Simulation summary

Formula & Case & Theory & Remark & Mean W nearest-neighbour bond length [Å] & Distance from W to its closest neighboring atom [Å] & Maximum nearest-neighbor (NN) distance d_max of W [Å] & W off-centering distance [Å] & Total spin moment per impurity [Bohr magnetons] & Mean undoped-host bond length at the substitution site [Å] \\
\hline
Zn2SnO4 (P4122) with W on 6.25% of the Zn sites (1.5×10²¹ cm⁻³) & periodic array of neutral dopants, site beside 6 O, at the undoped r2SCAN lattice, site symmetry 2 & r²SCAN & not checked against measurements & 2.119 & 2.096 & 2.141 & 0.07 & 3 & 2.123 \\